Calculated properties

Q: What does r2SCAN+rVV10 give for a freestanding anatase (I41/amd) TiO2 (101) slab with 4 cation layers (lateral cell dimensions optimized, as-cut areas used, no adsorbates) (remark: not checked against measurements)?
A: The interlayer spacing between cation layers 1 and 2 (numbered from the surface, averaged over both faces) is 3.526 Å and the interlayer spacing between cation layers 2 and 3 (numbered from the surface, averaged over both faces) is 3.504 Å.

Q: What does transition-state theory on r2SCAN+rVV10 give for the reaction MoCl5 → MoCl4* + Cl* on bare noncrystalline Al2O3 (lateral cell area 1.11 nm², under 10 Pa of gas) (remark: this method missed its lab check on sticking probabilities; an upper limit; no saddle was found; one patch of a glass that a learned potential made; the adsorbed molecule has a nearly broken bond)?
A: The log10(net TOF / s⁻¹) at 150 °C, without competing reactions is 4.2, the log10(net TOF / s⁻¹) at 250 °C, without competing reactions is 4.1, the log10(net TOF / s⁻¹) at 350 °C, without competing reactions is 4.1 and the log10(net TOF / s⁻¹) at 450 °C, without competing reactions is 4.1.

Q: What does B3LYP-D4/C-PCM give for the second transition state in the aqueous oxidation of the Si-H bond of SiH(SiH3)2-H (a cluster model of silicon) by HO2⁻ (1 further explicit water, etchant at 1 mol/L, multistep oxidation; at this point: H-O forms, Si-H breaks and O-O breaks)?
A: The length of the Si–H bond to the leaving group is 1.629 Å and the magnitude of the imaginary frequency ν‡ is 671 cm^-1.

Task: estimate the RPBE ΔSCF on r2SCAN+rVV10 geometries result for a C atom (bonded to H and 2 C, and to Co of the surface; one of 3 alike) of intact adsorbed benzene on bare Co(0001) slab (surface coverage 1.19 nm⁻²) (remark: not checked against measurements).
Answer: core-level C 1s binding-energy shift (relative to C bonded to H and 2 C in gaseous C6H6, after adding the adsorbate-free surface's work function) -1.19 eV

Task: estimate the ωB97M-V//ωB97X-D3(BJ) result for the gas-phase DEA channel Sc(SiH3)Cl2 + e⁻ → ScCl2 + SiH3⁻ (remark: not checked against measurements; unsure, as CCSD(T) disagrees).
Answer: 0 K thermochemical threshold energy 0.91 eV

Task: estimate the r2SCAN+rVV10 result for a surface Al atom (bonded to 6 Ni and 4 Al, and to N of the adsorbate; 0.1 Å above the adsorbate-free surface's top heavy atom) beside intact adsorbed N2O on bare NiAl(110) (coverage 1.08 per nm²) (remark: at best metastable, as a reacted form is lower).
Answer: distance from Al to its nearest bonded Ni neighbour 2.39 Å, distance from Al to its farthest bonded Ni neighbor 2.73 Å, shortest Al-Al bond distance 2.86 Å, max. Al-Al bond distance 3.01 Å and Al–N(ads) bond length 1.89 Å

Task: estimate the r²SCAN result for Se on Ru's site at the I1 stacking fault on (0001) in Ru (P63/mmc) (remark: this method missed its lab check; the reference site may not be converged).
Answer: Δγ per 1% of sites (dilute random solution estimate) -26.4 mJ/m²

Q: What does r2SCAN+rVV10 give for the etch step (*O)SiCl3 + HCl(g) + H2O(g) → *OH + H2O(g) + SiCl4(g) (HCl breaking the last Si-O back bond, with H2O as the proton's relay; once the site has reacted with 2 HCl) on amorphous SiO2 with a surface OH density of 4.1 nm⁻² (reacting Si: initial d(Si-O) = 1.61 Å, d(Si-Cl) = 2.01, 2.03, 2.04 Å, 1.61 Å bond broken, 1.45 nm² supercell) (remark: a proton is already shared or passed in the adsorbed state; one patch of a glass that a learned potential made; one site of one small amorphous model; the surface is metastable, as it has a lower form)?
A: The change in zero-point energy from the adsorbed reactant to the transition state is 0.05 eV and the ZPE correction to the coadsorption energy of both molecules before reaction is 0.19 eV.

Task: estimate the ωB97M-V/SMD//B3LYP-D4 result for the aqueous cleavage of the Si-O bond of Si(OSi(OH)3)F2-OSi(OH)3 (a cluster model of SiO2) by OH⁻ (3 further explicit waters, etchant at 1 mol/L, associative path) (remark: this method missed its lab check).
Answer: gas-phase electronic component of the free-energy barrier at 25 °C 36.9 kJ mol⁻¹, solvation part of ΔG_act (continuum model, T = 25 °C) 16.4 kJ mol⁻¹, contribution of the zero-point energy change to the free energy of activation at 25 °C -3.3 kJ mol⁻¹, thermal enthalpy contribution to the Gibbs free energy of activation at 25 °C -1.5 kJ mol⁻¹ and -TΔS term in the Gibbs free energy barrier at 25 °C 2.7 kJ mol⁻¹

Task: estimate the HSE06 at r2SCAN's lattice result for a vacancy–H defect pair (V_Si–H_i) in 4H-SiC (-2 charge state in 4H, slightly distorted from Cs to C1 symmetry).
Answer: H-C bond distance at the defect site 1.101 Å

Q: What does harmonic transition-state theory on rev-vdW-DF2 give for the dissociation of Al(CH3CH(CH3)O)Cl2* into AlCl2* and CH3CH(CH3)O* on Al-terminated Al3Ti(110) (remark: this method missed its lab check on barriers)?
A: The 200 °C forward rate constant, log10(k/s⁻¹) is 3.9, the 300 °C forward rate constant, log10(k/s⁻¹) is 5.4, the 400 °C forward rate constant, log10(k/s⁻¹) is 6.6, the log10 of the reverse rate constant in s⁻¹ at 300 °C, per site at unit coverages is 9.2 and the log10 of the reactive sticking probability at 300 °C is 0.0.

Q: What does RPBE//rev-vdW-DF2 give for the decomposition of surface-bound Al(CH3)2Cl to surface-bound Al(CH3)Cl and CH3 on aluminum-terminated Al3Ta(110) (remark: this method puts whole depositions too far uphill)?
A: The surface reaction energy ΔE, each adsorbate in its own cell is 0.09 eV.